## Sn2AsTe (R3m, rhombohedral), (11-20) slab, 6.1 Å film
r2SCAN+rVV10 results
work function: 4.77 eV